[r²SCAN] C4H12N2O8SeU (space group C2/m): electronic band gap at the r2SCAN level without SOC = 2.69 eV
[r²SCAN] CaZrGe2O7 (space group C2): electronic band gap at the r2SCAN level without SOC = 4.86 eV
[r²SCAN] C28H20N4O10 (space group P-1): electronic band gap at the r2SCAN level without SOC = 1.01 eV
[r²SCAN] PbMg3Cl8 (space group R-3m): electronic band gap at the r2SCAN level without SOC = 4.26 eV
[r²SCAN] Li2CaTa2O7 (space group I4/mmm): electronic band gap at the r2SCAN level without SOC = 2.67 eV
[r²SCAN] CaV2O6 (space group Pmn2_1): electronic band gap at the r2SCAN level without SOC = 2.80 eV
[r²SCAN] CsNaHfSe3 (space group Cmcm): electronic band gap at the r2SCAN level without SOC = 1.97 eV
[r²SCAN] CsCdAsO4 (space group R-3): electronic band gap at the r2SCAN level without SOC = 3.02 eV